First-principles data

HfO2 with the tetragonal P42/nmc structure, clamped to the polar phase's (011) plane at -1% biaxial strain, in its own lowest orientation by r²SCAN+rVV10 (remark: the tetragonal cell is distorted, and is tetragonal only on average) → mean Bader charge of Hf 2.74 e, mean Bader charge of O -1.37 e
Hf0.5Zr0.5O2 in the monoclinic P21/c phase, clamped to the polar phase's (011) plane at +2% biaxial strain, in its own lowest orientation, one quasi-random Hf16Zr16O64 cell by r²SCAN+rVV10 → mean Bader charge of Hf 2.72 e, mean Bader charge of Zr 2.68 e, mean Bader charge of O -1.35 e
antipolar o-HfO2 (Pbca) with uncompensated V_O on 3.12% of O sites, clamped to the polar phase's (001) plane at 0% biaxial strain, in its own lowest orientation, Hf32O62 cell by r²SCAN+rVV10 → mean Bader charge of Hf 2.65 e, mean Bader charge of O -1.37 e